First-principles data

Calculations on an O atom (neighbours Ga at 1.88 Å (which has 4 O), Zn at 1.99 Å (4 O), Zn at 2.11 Å (4 O), In at 2.26 Å (5 O); 1.75 Å from the defect) at an O vacancy (charge +2; the missing O was bonded to 1 In and 2 Zn; nearest metals In at 2.2 Å, Zn at 2.4 Å, Zn at 2.5 Å, Ga at 2.7 Å and Ga at 2.8 Å) in amorphous InGaZnO₄ (broadening width 1 eV, energies corrected to reproduce the experimental peak in ZnO) with LAK with a full core hole on r2SCAN geometries (remark: not checked against measurements; a learned potential made the glass) yield an oxygen K-edge photoabsorption cross section at peak 1 of 2 of 1.29 Mb and an O K-edge XAS intensity at the top of peak 2 of 2 (as a cross section) of 0.45 Mb.